transition-state theory on rev-vdW-DF2//r2SCAN+rVV10 run on H-covered Si(110) surface, apart from the reacting sites, reaction SiH2Cl2(g) → SiH2Cl* + Cl* (dissociative adsorption) at two bonded surface atoms (bare Si and bare Si), 1.25 nm² cell (remark: r2SCAN+rVV10 missed its lab check on barriers) finished: common logarithm of the barrier-crossing frequency per free site, in s⁻¹, from the gas at 1 Torr and 400 °C = 2.5, common logarithm of the barrier-crossing frequency per free site, in s⁻¹, from the gas at 1 Torr and 600 °C = 2.2, common logarithm of the barrier-crossing frequency per free site, in s⁻¹, from the gas at 1 Torr and 800 °C = 2.1, common logarithm of the barrier-crossing frequency per free site, in s⁻¹, from the gas at 1 Torr and 1000 °C = 2.0, log₁₀ of the first-order rate constant for reaction from the adsorbed state, in s⁻¹, at 400 °C = 11.1, log₁₀ of the first-order rate constant for reaction from the adsorbed state, in s⁻¹, at 600 °C = 11.2
transition-state theory on HSE06-D3(BJ)//r2SCAN+rVV10 with a CCSD(T) cluster correction run on α-cristobalite SiO2(101) with 4.9 single silanols per nm², etch step (*NH)(*O)2SiF + H2O(g) → (*NH)(*O)SiF(OH) + *OH (H2O breaking the Si-O back bond; NH in place of one of the site's O neighbours), 1.63 nm² cell (remark: r2SCAN+rVV10 missed its lab check on barriers; a higher saddle may lie on the way) finished: log10 of the elementary-step rate per free surface site in s⁻¹ from the gas at p = 1 Torr and T = 25 °C = -21.1, log10 of the elementary-step rate per free surface site in s⁻¹ from the gas at p = 1 Torr and T = 250 °C = -11.3, log10 of the elementary-step rate per free surface site in s⁻¹ from the gas at p = 1 Torr and T = 600 °C = -6.0, base-10 logarithm of the first-order rate constant in s⁻¹ for reaction of the adsorbed reactant at 25 °C = -20.5, base-10 logarithm of the first-order rate constant in s⁻¹ for reaction of the adsorbed reactant at 250 °C = -6.7, base-10 logarithm of the first-order rate constant in s⁻¹ for reaction of the adsorbed reactant at 600 °C = 0.6